Simulation summary

Within optB88-vdW//rev-vdW-DF2, the H2O + F → HF + OH reaction with all species adsorbed on Rh(100) (remark: not checked against measurements) is found to have a ΔrE for separately adsorbed species of 0.17 eV. Within optB88-vdW//rev-vdW-DF2, Al(CH3)3(ads) → Al(CH3)2(ads) + CH3(ads) on RhAl(110) (Al/Rh termination, Al precoverage 15.8 nm⁻²) (slab cell with a surface area of 1.01 nm²) (remark: this method puts whole depositions too far uphill; the surface itself rearranges) is found to have a ΔrE for separately adsorbed species of -0.17 eV. RuHCl(CO)3(a) → RuCl(CO)3(a) + H(a) on RuAl(110)-Al/Ru was studied in rev-vdW-DF2 (remark: this method puts whole depositions too far uphill), where its ΔrE for separately adsorbed species equals -0.55 eV. the reaction Mo(N(CH3)2)2* → Mo(N(CH3)2)* + N(CH3)2* on Mo/Si-terminated tetragonal MoSi2(110) was studied in optB88-vdW//rev-vdW-DF2 (remark: this method puts whole depositions too far uphill), where its ΔrE for separately adsorbed species equals 0.95 eV.